Calculated properties

## WNi14Ge in P4/mmm, tetragonal
r2SCAN meta-GGA results
g(EF): 1.13 per eV per atom

## Ca2Rh5B4 in Fmmm, orthorhombic
r2SCAN meta-GGA results
g(EF): 0.38 per eV per atom

## Cu3Ir3S8 in R-3m, rhombohedral
r2SCAN meta-GGA results
g(EF): 0.62 per eV per atom

## La2NiGa2 in C2/m, monoclinic
r2SCAN meta-GGA results
g(EF): 0.76 per eV per atom

## Au2Sn in Pnma, orthorhombic
r2SCAN meta-GGA results
g(EF): 0.33 per eV per atom

## V4MoRu in P4/mmm, tetragonal
r2SCAN meta-GGA results
g(EF): 0.46 per eV per atom

## SrRhBi in Pnma, orthorhombic
r²SCAN+rVV10 results
g(EF): 0.58 per eV per atom

## WMn3Pt12 in P4/mmm, tetragonal
r2SCAN meta-GGA results
g(EF): 0.69 per eV per atom

## PdPtP in Pnma, orthorhombic
r2SCAN meta-GGA results
g(EF): 0.34 per eV per atom

## Mo2P3 in P-6m2, hexagonal
r2SCAN meta-GGA results
g(EF): 0.18 per eV per atom

## Ta5GaP2 in I4/mcm, tetragonal
r2SCAN meta-GGA results
g(EF): 0.43 per eV per atom

## RhPt3 in Pm-3m
r2SCAN meta-GGA results
g(EF): 1.39 per eV per atom

## Hf3Ni8Cu in R3m
r2SCAN meta-GGA results
g(EF): 0.73 per eV per atom

## ZrTi2Rh4As4 in Pm, monoclinic
r2SCAN meta-GGA results
g(EF): 0.70 per eV per atom

## MgTi4AlN2 in P-6m2, hexagonal
r2SCAN meta-GGA results
g(EF): 0.50 per eV per atom

## CrGeOS in Imm2, orthorhombic
r²SCAN+rVV10 results
g(EF): 0.37 per eV per atom

## CeYPt2 in Amm2, orthorhombic
r2SCAN meta-GGA results
g(EF): 0.92 per eV per atom

## Ni2IrSe6 in C2/m, monoclinic
r²SCAN+rVV10 results
g(EF): 0.25 per eV per atom

## CaY2Ag2Al7 in R-3m, rhombohedral
r2SCAN meta-GGA results
g(EF): 0.39 per eV per atom

## BaCu3S3 in R-3
r2SCAN meta-GGA results
g(EF): 0.60 per eV per atom

## Zr2Be2Cd in Cmmm
r2SCAN meta-GGA results
g(EF): 0.49 per eV per atom

## Ca2Pd3AuAl4 in P-4m2, tetragonal
r2SCAN meta-GGA results
g(EF): 0.47 per eV per atom

## Sc3CoNi8 in R3m
r2SCAN meta-GGA results
g(EF): 0.72 per eV per atom

## Y2ScMg8 in C2/m, monoclinic
r2SCAN meta-GGA results
g(EF): 0.55 per eV per atom